{"formula": "aluminum titanium carbide (Al4Ti3C6)", "sg": "R-3m, #166", "case": "point defect O_C (next to 3 Al and 3 Ti), 4.17% O", "xc": "PBEsol", "D(E) averaged from about 0.4 eV below to about 0.4 eV above EF [states/eV per atom]": 0.184}
{"formula": "calcium magnesium fluoride (CaMgF4)", "sg": "C2/c, #15", "case": "(010) surface plane, 10.8 Å film", "xc": "GAM", "remark": "doubtful: it includes the strain energy of another functional's geometry", "surface formation energy [J m⁻²]": 0.47}
{"formula": "barium scandium oxide (Ba3Sc4O9)", "sg": "R-3m, #166", "xc": "HSE06", "calculated largest energy gap near the Fermi level [eV]": 4.963, "calculated energy separation between the highest filled and lowest empty states [eV]": 4.963}
{"formula": "Hf3NbAl2C2", "sg": "P3m1", "xc": "MS-B86bl", "D(E) averaged from about 0.4 eV below to about 0.4 eV above EF [states/eV per atom]": 0.322}
{"formula": "Ag2Al intermetallic", "sg": "P2/m, #10", "case": "point defect Hg_Ag (next to 10 Ag and 2 Al), 1 in 16", "xc": "HSE06", "D(E) averaged from about 0.4 eV below to about 0.4 eV above EF [states/eV per atom]": 0.223}
{"formula": "Ti3Mo3Ge2Si", "sg": "P31m", "case": "neutral Mo vacancy, 27-atom cell", "xc": "r2SCAN+rVV10", "D(E) averaged from about 0.4 eV below to about 0.4 eV above EF [states/eV per atom]": 0.664}
{"formula": "Nb2Mo2CN3", "sg": "P2/m, #10", "case": "point defect O_N (site 2 of 3), 1 in 12", "xc": "PBEsol", "substitution energy [eV]": -0.58}
{"formula": "ordered GaAlSTe0.5Se1.5", "sg": "P1, #1", "xc": "PET-OMAD-S (machine-learned potential)", "volume [Å³/atom]": 24.6}